When ordered CsW1.5Mo1.5Se3 (P-6) (temperature: 300) is calculated with Boltzmann equation in the hybrid HSE06, the direction-averaged lattice thermal conductivity κ_lat at 300 K from the HSE06 phonon BTE is 2.32 W m⁻¹ K⁻¹, the lowest principal lattice thermal conductivity (LTC) at 300 K from an HSE06 phonon BTE calculation is 0.39 W m⁻¹ K⁻¹, the ratio of maximum to minimum directional lattice thermal conductivity at 300 K from the Boltzmann transport equation with HSE06 is 16.07, the mean frequency-normalised phonon linewidth at 300 K from HSE06 Boltzmann transport is 1.37 % and the relative coherence contribution to the lattice thermal conductivity at 300 K (BTE, HSE06) is 2.54 %.